B3LYP-D4/C-PCM predicts that the second transition state of the H3PO4 wet etch step cutting the Ti-N bond of TiF3-NH2, a cluster standing in for the oxidised surface of titanium nitride (3 further explicit waters, etchant at 1 mol/L, a path on which the metal first binds the new group; at this point: H transfer) has a Ti-N bond distance (bond to the leaving group) of 2.199 angstrom and an imaginary frequency magnitude of 330 cm^-1. B3LYP-D4/C-PCM gives the first transition state in the aqueous cleavage of the Ti-N bond of TiF3-NHTi(OH)3 (a cluster model of the oxidised surface of a nitride of Ti) by H2O2 (keeping its O-O bond) (3 further explicit waters, etchant at 1 mol/L, a path on which the metal first binds the new group; at this point: Ti-O forms) a Ti-N bond distance (bond to the leaving group) of 2.165 angstrom, an imaginary frequency magnitude of 64 cm^-1, a d(Ti–O) of the forming bond of 3.154 angstrom and an angle of the bond being formed to the leaving-group bond of 96 degrees.